When Si(OSiH$_{3}$)F$_{2}$–OSiH$_{3}$ + H$_{3}$O⁺(aq) (Si–O acid hydrolysis, SiO$_{2}$ cluster model) (4 added explicit waters, c(etchant) = 1 mol/L, along the associative path) is calculated with PBE0-D3(BJ)/SMD//B3LYP-D4 (remark: this method missed its lab check; probably too high, as the hydronium must stay beside the bond), the ΔG‡ at 25 °C (maximum rise in G from the reactants or any prior minimum) is 65.5 kJ/mol and the log10 of the Eyring rate constant per bond (s⁻¹) at 25 °C and 1 M etchant is 1.3. We ran harmonic transition-state theory on rev-vdW-DF2 on the reaction Ni(Me-amd)2* → Ni(CH3NC(CH3)NCH2)(Me-amd)* + H* on Al-terminated Ni2Al3(10-11) (Me-amd: N,N'-dimethylacetamidinate) (remark: this method missed its lab check on barriers; the barrier may be too low, as DFT didn't follow the whole path) and found that its decadic logarithm of the forward rate coefficient in s⁻¹ at 200 °C is 0.5, its decadic logarithm of the forward rate coefficient in s⁻¹ at 300 °C is 2.8, its decadic logarithm of the forward rate coefficient in s⁻¹ at 400 °C is 4.4, its lg(k$_{rev}$/s⁻¹) at 300 °C, site-normalised, unit coverages is -3.6 and its log10 γ at 300 °C, γ = reaction probability per gas-surface collision is 0.0.